{"formula": "freestanding (100)-oriented cubic Fm-3m HfO₂ thin film with a thickness of 6 cation layers", "case": "2 H₂O adsorbed on each surface per 25 Å² cell", "xc": "r²SCAN+rVV10", "remark": "not checked against measurements; the film left that phase as it relaxed, and what it became depends on the search; sensitive to the arrangement of H", "bulk-referenced out-of-plane strain between cation planes 1 and 2 (labeled from the higher-vacuum-level side) [%]": 3.4, "bulk-referenced out-of-plane strain between cation planes 2 and 3 (labeled from the higher-vacuum-level side) [%]": 3.6, "bulk-referenced out-of-plane strain between cation planes 3 and 4 (labeled from the higher-vacuum-level side) [%]": 3.7, "bulk-referenced out-of-plane strain between cation planes 4 and 5 (labeled from the higher-vacuum-level side) [%]": 3.7, "bulk-referenced out-of-plane strain between cation planes 5 and 6 (labeled from the higher-vacuum-level side) [%]": 4.3}
{"formula": "otherwise H-terminated AlN(0001)", "case": "reaction OH* + H* → O* + H2(g) (elimination from an adsorbed fragment; the group's H leaves with the other site's H, and its O atom bonds to that site) at two neighbouring top atoms (Al-OH and Al-H), H on 3 of every 4 surface atoms, 1.00 nm² slab cell", "xc": "ωB97M-V//r²SCAN+rVV10", "remark": "not checked against measurements; the initial surface has a lower form; the surface rearranged as it relaxed", "reaction energy ΔEr to the isolated products [eV]": 0.22, "pre-desorption reaction energy (to adsorbed products) [eV]": 0.04}